Computed values

At the DFT (PBEsol) level, tetragonal (P42/nmc) HfO2 with Ce on 12.5% of the cation sites, with the dopants filling adjacent cation planes in turn, normal to the polar phase's b axis (stress-free, Hf28Ce4O64 cell) (remark: the same calculation in r2SCAN+rVV10 missed its lab check; functionals disagree widely) shows a mean static permittivity (at fixed strain) of 77.9, a lowest principal static permittivity (at fixed strain) of 21.4, a middle principal static permittivity (at fixed strain) of 92.4 and a highest principal static permittivity (at fixed strain) of 119.8.

At the DFT (PBEsol) level, RP-structured Sr$_{3}$Ti$_{2}$O$_{7}$ ((001) film at +3% biaxial strain, space group Cmc21, the ideal Ruddlesden-Popper cell's axes a ≤ b, single domain at 0 K and fixed strain) (remark: the same calculation in r2SCAN+rVV10 missed its lab check; the cell is polar, so this may be a frozen ferroelectric's response) shows a mean static permittivity of 42.1, a static permittivity normal to the film of 22.1, a static permittivity along a of 52.1, a static permittivity along b of 52.1 and a static permittivity along c of 22.1.

At the DFT-LDA level, Pca21-phase ZrO$_{2}$ with scandium on 6.25% of its cation sites, 1.56% of its O sites vacant to compensate and a further 3.12% vacant without compensation (stress-free, one quasi-random Zr30Sc2O61 cell) (remark: not checked against measurements) shows a mean static permittivity (at fixed strain) of 25.4, a mean optical permittivity of 6.04, a static permittivity along the long axis a (at fixed strain) of 21.4, a static permittivity along b (at fixed strain) of 26.2 and a static permittivity along the polar axis c (at fixed strain) of 28.6.

At the r2SCAN+rVV10 level, tetragonal (P42/nmc) HfO$_{2}$ doped with 6.25 at.% Si (cation basis) (clamped to the polar phase's (111) plane at -2% biaxial strain, in its own lowest orientation, one quasi-random Hf30Si2O64 cell) (remark: this method missed its lab check; the tetragonal cell is distorted, and is tetragonal only on average) shows a mean static permittivity (at fixed strain) of 25.6, a static permittivity normal to the film (at fixed strain, with its fourfold axis at about 55° to the film's normal) of 22.4, a lowest principal static permittivity (at fixed strain) of 17.9, a middle principal static permittivity (at fixed strain) of 23.0 and a highest principal static permittivity (at fixed strain) of 35.8.

At the DFT-LDA level, monoclinic P21/c Hf$_{0.5}$Zr$_{0.5}$O$_{2}$ doped with 6.25% Ge on the cation sites (clamped to the polar phase's (111) plane at +1% biaxial strain, in its own lowest orientation, one quasi-random Hf15Zr15Ge2O64 cell) (remark: not checked against measurements; the monoclinic phase is strongly distorted) shows a mean static permittivity (at fixed strain) of 35.1, a static permittivity normal to the film (at fixed strain, with its long axis at about 55° to the film's normal, its twofold axis at about 55° to the film's normal and the normal within its acute angle) of 23.1, a mean optical permittivity of 5.11, a lowest principal static permittivity (at fixed strain) of 17.5, a middle principal static permittivity (at fixed strain) of 25.2 and a highest principal static permittivity (at fixed strain) of 62.5.

At the r2SCAN+rVV10 with PBEsol's Born charges and ε∞ level, perovskite SrTiO3 with 2 Sc for Ti and 1 O vacancy in 8 formula units (lowest arrangement found, stress-free, space group P1, pseudocubic axes a ≤ b ≤ c, single domain at 0 K and fixed strain) (remark: this method missed its lab check; a very soft mode makes the permittivity uncertain along one axis; the cell is polar, so this may be a frozen ferroelectric's response; omits the quantum motion that keeps real SrTiO3 non-polar) shows a mean static permittivity of 141, a static permittivity along a of 141, a static permittivity along b of 186 and a static permittivity along c of 95.8.

At the DFT (PBEsol) level, anatase TiO$_{2}$:Be,H (1 Be replacing Ti, 2 interstitial H, 16-formula-unit cell) (lowest arrangement found, stress-free, space group P1, the ideal anatase cell's axes a ≤ b, single domain at 0 K and fixed strain) (remark: the same calculation in r2SCAN+rVV10 missed its lab check) shows a mean static permittivity of 48.0, a static permittivity along a of 53.6, a static permittivity along b of 63.2 and a static permittivity along c of 27.2.

According to DFT-LDA, polar orthorhombic (Pca21) HfO$_{2}$ with Tm on 12.5% of the cation sites and compensating vacancies on 3.12% of the O sites (stress-free, one quasi-random Hf28Tm4O62 cell) has a mean static permittivity (at fixed strain) of 22.6, a static permittivity along the long axis a (at fixed strain) of 19.6, a static permittivity along b (at fixed strain) of 22.9 and a static permittivity along the polar axis c (at fixed strain) of 25.5.